Computed values

Calculations on ordered Si0.125Ge0.875 in R3 with SevenNet-l3i5 (machine-learned potential) yield an energy of mixing from Si and Ge in the Ia-3 structure of -2.249 meV/atom.